DFT results

compound & case & theory & remark & result \\
\hline
amorphous Al$_{2}$O$_{3}$ with 7.2×10¹⁴ OH/cm² & reaction MoCl5 → MoCl4* + Cl* at a full inhibitor layer of phenol (bound by phenol + OH* → C6H5O* + H2O; 3.6 per nm²), less one molecule per cell,, 1.11 nm² cell & optB88-vdW//r²SCAN+rVV10 & not checked against measurements; from a constrained structure, not a true saddle; one patch of a glass that a learned potential made; the slab has a lower form & saddle-point energy relative to the isolated reactants -0.22 eV; activation barrier from the adsorbed state 1.20 eV; transition-state energy difference between the inhibited and uninhibited surfaces (inhibited − uninhibited, each at its best site) 1.36 eV \\
fcc Ir(110) under a thin melt-quenched SiO2 layer & layer of 38 atoms per nm², mean of 2 samples, 125 Å² surface cell & PBEsol + spin-orbit coupling + Boltzmann transport & the same calculation in r2SCAN missed its lab check; a learned potential made the layer & diffusivity of surface scattering, 1 - p (0 if perfectly specular) 0.752; Δρ·d per surface, thick-film limit, averaged over current directions 5.52 μΩ cm nm; Δρ·d per surface, thick-film limit, I ∥ [1-10] 4.55 μΩ cm nm; Δρ·d per surface, thick-film limit, I ∥ [001] 6.50 μΩ cm nm \\
Pca2_1 Hf$_{0.5}$Zr$_{0.5}$O$_{2}$:Ge with 6.25% Ge on the cation sublattice and 1.56% uncompensated O vacancies on the O sublattice & stress-free, one quasi-random Hf15Zr15Ge2O63 cell, single domain, axis 1 the long one and 3 along the polarization as counted from fluorite & PBEsol & not checked against measurements & e$_{33}$ -1.59 C m⁻²; e$_{31}$ -1.61 C m⁻²; e$_{32}$ -1.57 C m⁻²; e$_{15}$ -0.53 C m⁻²; e$_{24}$ 0.89 C m⁻² \\
I-covered Pt(111) at a coverage of 11.2 I atoms/nm², starting from the clean surface & reaction I(g) → I(surface), 0.80 nm² cell & rev-vdW-DF2//r²SCAN+rVV10 & r2SCAN+rVV10 missed its lab check; a rebuilt layer, which a real surface needn't reach; r2SCAN+rVV10's magnetism here may be an artefact & mean ΔE$_{rxn}$ from zero up to this coverage -2.07 eV \\
SiH2N(C(CH3)(NCH3))(CH3) adsorbed on Ni-terminated δ-Ni2Si(100) (axes b < a < c) & - & rev-vdW-DF2 & this method missed its lab check & E$_{form}$ using CH$_{4}$, NH$_{3}$, SiH$_{4}$ and H$_{2}$ gases as references 1.37 eV \\
reaction cyclo[CCCHCHCH]* → CHCHCHCC* on Al-terminated RuAl(100) precovered with 5.6 Cl per nm² & 1.07 nm² cell & harmonic transition-state theory on rev-vdW-DF2 & this method missed its lab check on clean surfaces' barriers; the layer rearranges into a higher form than its reference, and a lower one may exist; the search may have missed a lower arrangement of the layer & base-10 logarithm of the forward reaction rate constant in s⁻¹ at 200 °C -4.1; base-10 logarithm of the forward reaction rate constant in s⁻¹ at 300 °C -1.0; base-10 logarithm of the forward reaction rate constant in s⁻¹ at 400 °C 1.2 \\
otherwise H-terminated Si(110) & reaction SiHCl3(g) → SiHCl2* + Cl* (dissociative adsorption) at two bonded surface atoms (bare Si and bare Si), 1.25 nm² cell & RPBE//r²SCAN+rVV10 & r2SCAN+rVV10 missed its lab check on barriers & activation energy from the adsorbed state 0.34 eV; energy of the transition state above the separated reactants 0.56 eV; reverse reaction barrier 1.85 eV; overall energy barrier (largest rise from any state to a later one) 0.56 eV \\
N(CH$_{3}$)$_{2}$ on TiN(100) with mixed N/Ti termination & 1.07 nm² cell & optB88-vdW//rev-vdW-DF2 & not checked against measurements & coverage-dependent average formation energy per adsorbate, θ = 0.9 nm⁻², relative to CH$_{4}$, NH$_{3}$ and H$_{2}$ in the gas phase 1.10 eV; coverage-dependent average formation energy per adsorbate, θ = 1.9 nm⁻², relative to CH$_{4}$, NH$_{3}$ and H$_{2}$ in the gas phase 1.03 eV; coverage-dependent average formation energy per adsorbate, θ = 2.8 nm⁻², relative to CH$_{4}$, NH$_{3}$ and H$_{2}$ in the gas phase 1.01 eV; coverage-dependent average formation energy per adsorbate, θ = 3.7 nm⁻², relative to CH$_{4}$, NH$_{3}$ and H$_{2}$ in the gas phase 0.98 eV; coverage-dependent average formation energy per adsorbate, θ = 4.7 nm⁻², relative to CH$_{4}$, NH$_{3}$ and H$_{2}$ in the gas phase 1.07 eV; coverage-dependent average formation energy per adsorbate, θ = 5.6 nm⁻², relative to CH$_{4}$, NH$_{3}$ and H$_{2}$ in the gas phase 1.25 eV \\
cleavage of free RuCl3(OH)⁺ into RuCl3 and OH with the charge remaining on RuCl3 & - & ωB97M-V//ωB97X-D3(BJ) & not checked against measurements & energy of dissociation at 0 K 2.66 eV \\
InGaZnO$_{4}$ quenched into the amorphous state at 270 K ps⁻¹ & O atom (bonded to 1 In and 2 Ga; 2.29 Å from the defect) at interstitial H (charge +1; as a hydroxyl; nearest metals Ga at 2.3 Å, In at 2.5 Å, Ga at 2.5 Å, Zn at 2.6 Å and Ga at 2.7 Å) & r2SCAN & such values missed their lab check; a learned potential made the glass & nuclear quadrupole coupling constant C_Q of ¹⁷O 5.64 MHz; EFG asymmetry parameter η 0.60 \\
amorphous oxide of Ga and Zn in the atomic ratio 2:1 & O atom (bonded to 2 Ga and 1 Zn; 3.91 Å from the defect) at interstitial H (charge +1; as a hydroxyl; nearest metals Ga at 2.4 Å, Ga at 2.5 Å, Zn at 2.8 Å, Zn at 2.9 Å and Zn at 3.3 Å) & LAK on r²SCAN geometries & such values missed their lab check; a learned potential made the glass; includes a lasting rearrangement of the glass & nuclear quadrupole coupling constant C_Q of ¹⁷O 5.48 MHz \\
V_O-2H complex in a-InGaZnO with In:Ga:Zn = 2:3:1 & 8 sampled sites that can trap electrons, Fermi level at the conduction band minimum & HSE06 & a learned potential made the glass; not checked against measurements & percentage of sites with q = +2 as the lowest-energy charge state 100 % \\
gas-phase reaction SiI(OMe)3 → SiI(OMe)2 + OMe & - & ωB97M(2)//PBE0-D3(BJ) & not checked against measurements & reaction enthalpy for bond cleavage at 298 K 500.0 kJ mol⁻¹ \\
CH2NH adsorbed on W(110) & - & optB88-vdW//rev-vdW-DF2 & the same calculation in rev-vdW-DF2 missed its lab check on binding energies & harmonic Gibbs free energy of adsorption at 10 Pa and 200 °C -1.39 eV; harmonic Gibbs free energy of adsorption at 10 Pa and 300 °C -1.12 eV; harmonic Gibbs free energy of adsorption at 10 Pa and 400 °C -0.85 eV \\
gas-phase dissociation SiH(NHtBu) → Si(NHtBu) + H & - & r²SCAN-D4//ωB97X-D3(BJ) & not checked against measurements & bond dissociation energy D_0 3.06 eV \\
an O vacancy with added N near the interface of amorphous SiO2 on amorphous InGaZnO4 & 1.2 Å into the amorphous InGaZnO4 from interface 2 & r2SCAN & one site in one model; includes a wider rearrangement of the stack; a lower structure may be missing; not checked against measurements & defect passivation energy, N$_{2}$ molecule reference, mid-gap Fermi level of amorphous InGaZnO$_{4}$ (negative = energy released) 1.78 eV; reaction energy of passivation by NH$_{3}$ with release of 3/2 H$_{2}$, Fermi level at midgap of amorphous InGaZnO$_{4}$ (negative = exothermic) 2.77 eV \\
(101) face of alpha-cristobalite SiO$_{2}$ carrying 4.9 hydroxyls per square nanometre as single silanols & O atom (in a molecule with no bond to the surface; bonded to C; accepting 2 H bonds from O) of intact adsorbed butanal, coverage 0.61 per nm² & HSE06 ΔSCF on r²SCAN+rVV10 geometries & not checked against measurements; at best metastable, as a reacted form is lower & core-level O 1s binding-energy shift (relative to O bonded to C in gaseous butanal) 0.53 eV \\
unsupported 4-cation-layer slab model of the rutile (P42/mnm) TiO$_{2}$ (110) surface & in-plane lattice relaxed, with areas as cut, bare & HSE06 on r²SCAN+rVV10 geometries & not checked against measurements; these methods wrongly put other TiO2 phases below rutile & ΔE vs. bulk rutile (P42/mnm) 137.0 meV per cation \\
Rh/TiN/Rh trilayer of fcc Rh(111) and rock-salt TiN(001), the TiN being 4 atomic planes thick & listed from the bottom up, matched at 16:11:16 surface cells, strained by up to 1.6%, each crystal's close-packed rows turned from the last one's by 4° then 4°, the two leads twinned & r2SCAN & an idealized interface & net Bader charge per unit area of the lower Rh -2.4 e/nm²; net Bader charge of the TiN normalised by interface area 4.7 e/nm²; net Bader charge per unit area of the upper Rh -2.4 e/nm² \\
TiO$_{2}$ (rutile phase, 8-f.u. supercell, 1 Ti replaced with Hf) & (001) film at +2% biaxial strain, space group C2, the ideal rutile cell's axes a ≤ b, single domain at 0 K and fixed strain & r²SCAN+rVV10 with PBEsol's Born charges and ε∞ & this method missed its lab check; functionals disagree on how polar it is; the cell is polar, so this may be a frozen ferroelectric's response; undoped rutile TiO2 comes out much too soft & smallest principal component of the static permittivity tensor 166; intermediate principal value of the static permittivity tensor 186; largest principal component of the total (electronic + ionic) static dielectric tensor 286 \\
clean Ru(0001) surface & N atom (bonded to N, and to 3 Ru of the surface) of intact adsorbed N2O, coverage 0.99 per nm² & RPBE ΔSCF on r²SCAN+rVV10 geometries & at best metastable, as a reacted form is lower & N 1s core-electron binding energy (CEBE) from E$_{F}$ on a scale anchored to one measured line 398.21 eV \\
AlN in the wurtzite structure & (0001) film at 0% biaxial strain, single domain & r2SCAN & not checked against measurements & e$_{33}$ 1.47 C m⁻²; e$_{31}$ -0.58 C m⁻²; e$_{15}$ -0.30 C m⁻²; clamped-film piezoelectric coefficient e$_{31}$,f -0.98 C m⁻² \\
gas-phase reaction MoO2(NH2)2 → MoO2(NH2) + NH2 & - & PBE0-D3(BJ) & - & R(Mo-N_LG) in the reactant, LG = leaving group 1.934 angstrom; total Wiberg-Mayer bond order to the dissociating ligand 0.95; inverse compliance constant of the breaking bond 383 N/m; sum of Bader atomic charges over the leaving ligand in the reactant -0.44 e; D$_{e}$ (frozen fragment geometries) 399 kJ mol⁻¹ \\
bare C54-TiSi2(001) & Cl atom (bonded to Al, and to Ti of the surface; one of 3 alike) of intact adsorbed AlCl3, coverage 0.64 per nm² & r²SCAN ΔSCF on r²SCAN+rVV10 geometries & not checked against measurements; the thin slab distorts; the surface is metastable, as it has a lower form; at best metastable, as a reacted form is lower; a bond of the surface opens & Cl 2p3/2 CLS vs. Al-bonded Cl in gas-phase AlCl$_{3}$ (WF of the adsorbate-free surface added) -3.39 eV; initial-state Cl 2p3/2 chemical shift referenced to Al-bonded Cl in the free AlCl$_{3}$ molecule, after adding the surface's pre-adsorption work function -0.60 eV; final-state contribution to the Cl 2p3/2 core-level shift relative to Cl bonded to Al in gas-phase AlCl$_{3}$, with the work function of the adsorbate-free surface added -2.79 eV \\
aqueous cleavage of the Si-O bond of Si(CH3)(OH)2-OSiH3 (a cluster model of a low-k organosilicate) by NH2OH (by its O) & 3 further explicit waters, etchant at 1 mol/L, associative path & LC-ωPBE-D3(BJ)/SMD//B3LYP-D4 & this method missed its lab check; the change with temperature is unreliable & log10 of the Eyring rate constant per bond (s⁻¹) at 80 °C and 1 M etchant -3.6 \\
reaction dmap* + O* → CH3N(CH2)CH2CH(CH3)O* + OH* on Ni(111) & dmap: 1-dimethylamino-2-propoxide & r²SCAN+rVV10//rev-vdW-DF2 & the same calculation in rev-vdW-DF2 missed its lab check & barrier height from the separately adsorbed reactants 1.28 eV \\
amorphous In-Ga-Zn oxide (In:Ga:Zn = 2:2:1) & O atom (bonded to 1 In, 1 Ga and 1 Zn; 2.65 Å from the defect) at interstitial H (charge -1; as H on metal; nearest metals In at 1.9 Å, In at 2.0 Å, In at 2.2 Å, Zn at 2.9 Å and Ga at 3.2 Å) & LAK on r²SCAN geometries & such values missed their lab check; a learned potential made the glass; usually not the lowest form at this charge & nuclear quadrupole coupling constant C_Q of ¹⁷O 5.67 MHz \\
Nb-doped InGaZnO$_{4}$ (R3m, 11.1% of Ga sites substituted, 1.4×10²¹ cm⁻³) & crystal with Ga and Zn in separate layers, periodic array of neutral dopants, at the undoped r2SCAN lattice, a competing form, site symmetry m & r2SCAN & not checked against measurements & energy relative to the preferred form with site symmetry m 0.02 eV; mean Nb nearest-neighbour bond length 1.989 angstrom; shortest distance from Nb to an atom in its first coordination shell 1.914 angstrom; maximum nearest-neighbour distance of Nb 2.074 angstrom; displacement of the Nb atom from its ideal lattice site 0.09 angstrom; M$_{tot}$ per dopant 0.99 μ_B \\
clean Cu(111) surface & C atom (bonded to H and 2 C, and to Cu of the surface; one of 2 alike) of intact adsorbed MgCp2, coverage 1.14 per nm² & RPBE ΔSCF on r²SCAN+rVV10 geometries & not checked against measurements; partly dissociated, with a bond stretched by over 18%; at best metastable, as a reacted form is lower & core-level C 1s binding-energy shift (relative to C bonded to H, 2 C and Mg in gaseous MgCp2, after adding the adsorbate-free surface's work function) -1.50 eV \\
pristine m-HfO$_{2}$(-111) after substitution of S for 5.3 O/nm² & 1.31 nm² cell & HSE06//r²SCAN+rVV10 & - & vacuum level shift relative to the unmodified surface, referenced to the electrostatic potential deep in the slab 1.47 eV \\
adsorbate-free (111) surface of CoSi$_{2}$ with Si/Co/Si as its top three atomic layers & Si atom (in C2H8NSi; bonded to 2 H and N, and to Co of the surface) of reacted SiH3(NMe2) (split into C2H8NSi (on Co and Si) and H (on Co and Si)), coverage 0.91 per nm² & r²SCAN+rVV10 & other products may be lower & length of the Si–H bond 1.49 angstrom; length of the Si–N bond 1.89 angstrom; bond length between adsorbate Si and surface Co 2.25 angstrom; vertical position with respect to the top non-H surface atom prior to adsorption 1.7 angstrom \\
β-Si$_{3}$N$_{4}$(0001) with F and NH coverages of 6.0 and 6.0 nm⁻² & etch step (*N)2(*NH)SiF + HCl(g) → (*N)2SiClF···*NH2 (HCl adding across the Si-N back bond (to *NH)), 1.50 nm² cell & transition-state theory on rev-vdW-DF2//r²SCAN+rVV10 & r2SCAN+rVV10 missed its lab check on barriers & log10 of the reaction rate per free site in s⁻¹ from the gas phase at 1 Torr and 25 °C -16.9; log10 of the reaction rate per free site in s⁻¹ from the gas phase at 1 Torr and 250 °C -8.8; log10 of the reaction rate per free site in s⁻¹ from the gas phase at 1 Torr and 600 °C -4.4; log₁₀[k(25 °C)/s⁻¹] for reaction from the adsorbed complex -11.3; log₁₀[k(250 °C)/s⁻¹] for reaction from the adsorbed complex -1.8 \\